Sc$_4$P$_3$S [Cmmm], (100) plane strained biaxially by +0.8% by TM => calculated band gap 0.00 eV
Co$_2$Si [Fm$\bar{3}$m] by MACE-MPA-0 (machine-learned potential) => bulk modulus B$_0$ 193 GPa